According to r2SCAN+rVV10, InSb3S6 [P2_1/m] has an electrons per atom (filled shells, In 5s) of 1.0, a band centre from the valence band top (filled shells, In 5s) of -6.24 eV, an electrons per atom (filled shells, In 5p) of 1.5, an electrons per atom (filled shells, Sb 5s) of 1.9, a band centre from the valence band top (filled shells, Sb 5s) of -8.21 eV and an electrons per atom (filled shells, Sb 5p) of 2.4.
According to r2SCAN, ScNi2Cu [P4/mmm] has an electrons per atom (filled shells, Sc 3d) of 2.1, a band centre from the Fermi level (filled shells, Sc 3d) of -3.28 eV, an electrons per atom (filled shells, Ni 3d) of 8.9, a band centre from the Fermi level (filled shells, Ni 3d) of -2.43 eV, an electrons per atom (filled shells, Cu 3d) of 9.7 and a band centre from the Fermi level (filled shells, Cu 3d) of -3.94 eV.
At the r2SCAN level, VCr2C [Cmcm] shows an electrons per atom (filled shells, V 3d) of 3.9, a band centre from the Fermi level (filled shells, V 3d) of -2.35 eV, an electrons per atom (filled shells, Cr 3d) of 5.1, a band centre from the Fermi level (filled shells, Cr 3d) of -2.68 eV, an electrons per atom (filled shells, C 2p) of 3.4 and a band centre from the Fermi level (filled shells, C 2p) of -5.30 eV.
According to r2SCAN+U, GaVO3 [Pnma] has an electrons per atom (filled shells, Ga 4s) of 0.5, a band centre from the valence band top (filled shells, Ga 4s) of -7.63 eV, an electrons per atom (filled shells, Ga 4p) of 0.7, a band centre from the valence band top (filled shells, Ga 4p) of -5.69 eV, an electrons per atom (filled shells, V 3d) of 3.1 and a band centre from the valence band top (filled shells, V 3d) of -2.28 eV.
According to r2SCAN, Cu3In3Ta2S8 [C2] has an electrons per atom (filled shells, S 3p) of 4.6 and a band centre from the valence band top (filled shells, S 3p) of -3.06 eV.
According to r2SCAN, Li2PbTiO4 [Pmn2_1] has an electrons per atom (filled shells, O 2p) of 5.0 and a band centre from the valence band top (filled shells, O 2p) of -2.23 eV.
According to r2SCAN+rVV10, BaAu2SnBi [I-4m2] has an electrons per atom (filled shells, Sn 5p) of 2.9, a band centre from the Fermi level (filled shells, Sn 5p) of -2.90 eV, an electrons per atom (filled shells, Bi 6s) of 1.9, a band centre from the Fermi level (filled shells, Bi 6s) of -10.98 eV, an electrons per atom (filled shells, Bi 6p) of 3.5 and a band centre from the Fermi level (filled shells, Bi 6p) of -3.17 eV.
According to r2SCAN, Y8NiAg2 [C2/m] has an electrons per atom (filled shells, Y 4d) of 2.1, a band centre from the Fermi level (filled shells, Y 4d) of -1.22 eV, an electrons per atom (filled shells, Ni 3d) of 8.8, a band centre from the Fermi level (filled shells, Ni 3d) of -2.04 eV, an electrons per atom (filled shells, Ag 4d) of 9.7 and a band centre from the Fermi level (filled shells, Ag 4d) of -5.22 eV.
At the r2SCAN level, Cu2MnIn [Fm-3m] shows an electrons per atom (filled shells, In 5p) of 3.1 and a band centre from the Fermi level (filled shells, In 5p) of -3.50 eV.
At the r2SCAN+U level, CuHg2TeO6 [C2/m] shows an electrons per atom (filled shells, Te 5p) of 1.3, a band centre from the valence band top (filled shells, Te 5p) of -5.77 eV, an electrons per atom (filled shells, O 2p) of 5.1 and a band centre from the valence band top (filled shells, O 2p) of -2.91 eV.
At the r2SCAN level, SrLa3O4Se3 [Amm2] shows an electrons per atom (filled shells, Se 4p) of 4.4 and a band centre from the Fermi level (filled shells, Se 4p) of -2.01 eV.
According to r2SCAN, MgTiO3 [P-1] has an electrons per atom (filled shells, Ti 3d) of 2.0, a band centre from the valence band top (filled shells, Ti 3d) of -2.55 eV, an electrons per atom (filled shells, O 2p) of 5.1 and a band centre from the valence band top (filled shells, O 2p) of -1.81 eV.
At the r2SCAN level, Sc2ZnAl3 [P6_3/mmc] shows an electrons per atom (filled shells, Sc 3d) of 2.0, a band centre from the Fermi level (filled shells, Sc 3d) of -1.44 eV, an electrons per atom (filled shells, Zn 3d) of 9.9, a band centre from the Fermi level (filled shells, Zn 3d) of -7.70 eV, an electrons per atom (filled shells, Al 3p) of 2.6 and a band centre from the Fermi level (filled shells, Al 3p) of -3.36 eV.
According to r2SCAN+rVV10, Mn2CrSe6 [C2/m] has an electrons per atom (filled shells, Mn 3d) of 5.3, a band centre from the Fermi level (filled shells, Mn 3d) of -3.42 eV, an electrons per atom (filled shells, Cr 3d) of 4.8, a band centre from the Fermi level (filled shells, Cr 3d) of -2.07 eV, an electrons per atom (filled shells, Se 4p) of 4.5 and a band centre from the Fermi level (filled shells, Se 4p) of -2.92 eV.
At the r2SCAN level, lanthanum scandate [P6_3/mmc] shows an electrons per atom (filled shells, La 5d) of 1.1, a band centre from the valence band top (filled shells, La 5d) of -2.08 eV, an electrons per atom (filled shells, La 4f) of 0.2, a band centre from the valence band top (filled shells, La 4f) of -0.98 eV, an electrons per atom (filled shells, Sc 3d) of 1.2 and a band centre from the valence band top (filled shells, Sc 3d) of -2.09 eV.
According to r2SCAN+rVV10, MgH10As4O16 [P-1] has an electrons per atom (filled shells, H 1s) of 0.3, a band centre from the valence band top (filled shells, H 1s) of -6.43 eV, an electrons per atom (filled shells, As 4s) of 0.6, a band centre from the valence band top (filled shells, As 4s) of -8.91 eV, an electrons per atom (filled shells, As 4p) of 1.2 and a band centre from the valence band top (filled shells, As 4p) of -4.76 eV.
According to r2SCAN, Ti3Pd4Sb4 [I-42m] has an electrons per atom (filled shells, Sb 5p) of 3.7 and a band centre from the valence band top (filled shells, Sb 5p) of -2.98 eV.
At the r2SCAN level, La12Rh2Ir5 [C2/m] shows an electrons per atom (filled shells, Ir 5d) of 8.0 and a band centre from the Fermi level (filled shells, Ir 5d) of -2.62 eV.
According to r2SCAN+U, MnSbPoO6 [Cc] has an electrons per atom (filled shells, Mn 3d) of 4.9, a band centre from the valence band top (filled shells, Mn 3d) of -3.78 eV, an electrons per atom (filled shells, Sb 5s) of 0.7, a band centre from the valence band top (filled shells, Sb 5s) of -8.91 eV, an electrons per atom (filled shells, Sb 5p) of 1.0 and a band centre from the valence band top (filled shells, Sb 5p) of -5.69 eV.
According to r2SCAN, CaLaRhPd [Amm2] has an electrons per atom (filled shells, La 5d) of 2.2, a band centre from the Fermi level (filled shells, La 5d) of -2.01 eV, an electrons per atom (filled shells, La 4f) of 0.2, a band centre from the Fermi level (filled shells, La 4f) of -1.57 eV, an electrons per atom (filled shells, Rh 4d) of 8.6 and a band centre from the Fermi level (filled shells, Rh 4d) of -1.81 eV.
According to r2SCAN, Zr2CuAl5 [Pbam] has an electrons per atom (filled shells, Zr 4d) of 3.6, a band centre from the Fermi level (filled shells, Zr 4d) of -2.41 eV, an electrons per atom (filled shells, Cu 3d) of 9.7, a band centre from the Fermi level (filled shells, Cu 3d) of -3.34 eV, an electrons per atom (filled shells, Al 3p) of 2.1 and a band centre from the Fermi level (filled shells, Al 3p) of -3.57 eV.
At the r2SCAN level, Ba2CaB18 [P4/mmm] shows an electrons per atom (filled shells, Ba 5p) of 5.9, a band centre from the Fermi level (filled shells, Ba 5p) of -12.31 eV, an electrons per atom (filled shells, B 2p) of 2.5 and a band centre from the Fermi level (filled shells, B 2p) of -4.20 eV.
According to r2SCAN, CaCuGe [Pnma] has an electrons per atom (filled shells, Cu 3d) of 9.8, a band centre from the Fermi level (filled shells, Cu 3d) of -3.11 eV, an electrons per atom (filled shells, Ge 4s) of 1.6, a band centre from the Fermi level (filled shells, Ge 4s) of -8.54 eV, an electrons per atom (filled shells, Ge 4p) of 3.8 and a band centre from the Fermi level (filled shells, Ge 4p) of -2.49 eV.
At the r2SCAN+rVV10 level, Ba6P2Br3Cl [C2/m] shows an electrons per atom (filled shells, Ba 5p) of 5.9, a band centre from the Fermi level (filled shells, Ba 5p) of -14.70 eV, an electrons per atom (filled shells, P 3p) of 5.0, a band centre from the Fermi level (filled shells, P 3p) of -2.18 eV, an electrons per atom (filled shells, Br 4p) of 5.8 and a band centre from the Fermi level (filled shells, Br 4p) of -6.11 eV.
According to r2SCAN, RuAlSi [P-1] has an electrons per atom (filled shells, Ru 4d) of 7.6, a band centre from the Fermi level (filled shells, Ru 4d) of -3.43 eV, an electrons per atom (filled shells, Al 3p) of 2.1, a band centre from the Fermi level (filled shells, Al 3p) of -5.29 eV, an electrons per atom (filled shells, Si 3p) of 2.7 and a band centre from the Fermi level (filled shells, Si 3p) of -5.26 eV.
At the r2SCAN level, SrMg2SnGe [I4mm] shows an electrons per atom (filled shells, Ge 4p) of 4.0 and a band centre from the Fermi level (filled shells, Ge 4p) of -2.63 eV.
According to r2SCAN+rVV10, C30H22 [P-1] has an electrons per atom (filled shells, C 2p) of 3.1, a band centre from the valence band top (filled shells, C 2p) of -5.03 eV, an electrons per atom (filled shells, H 1s) of 0.7 and a band centre from the valence band top (filled shells, H 1s) of -5.69 eV.
According to r2SCAN, Pt8GaSi2 [C2/m] has an electrons per atom (filled shells, Si 3p) of 2.7 and a band centre from the Fermi level (filled shells, Si 3p) of -5.54 eV.
At the r2SCAN level, Au5ZnGa [Cmcm] shows an electrons per atom (filled shells, Ga 4p) of 2.5 and a band centre from the Fermi level (filled shells, Ga 4p) of -4.04 eV.
At the r2SCAN level, PdAu2Sb4 [C2/m] shows an electrons per atom (filled shells, Pd 4d) of 9.3, a band centre from the Fermi level (filled shells, Pd 4d) of -3.63 eV, an electrons per atom (filled shells, Au 5d) of 9.6, a band centre from the Fermi level (filled shells, Au 5d) of -5.13 eV, an electrons per atom (filled shells, Sb 5s) of 1.8 and a band centre from the Fermi level (filled shells, Sb 5s) of -9.35 eV.
At the r2SCAN+rVV10 level, Hg2Sb3Br [C2/c] shows an electrons per atom (filled shells, Hg 5d) of 9.9, a band centre from the valence band top (filled shells, Hg 5d) of -6.63 eV, an electrons per atom (filled shells, Sb 5s) of 1.8, a band centre from the valence band top (filled shells, Sb 5s) of -8.86 eV, an electrons per atom (filled shells, Sb 5p) of 3.4 and an electrons per atom (filled shells, Br 4p) of 5.7.
According to r2SCAN+rVV10, RbGdTeSe [R3m] has an electrons per atom (filled shells, Rb 4p) of 6.0, a band centre from the valence band top (filled shells, Rb 4p) of -11.01 eV, an electrons per atom (filled shells, Gd 5d) of 1.8, an electrons per atom (filled shells, Gd 4f) of 7.1, a band centre from the valence band top (filled shells, Gd 4f) of -4.93 eV and an electrons per atom (filled shells, Te 5s) of 1.7.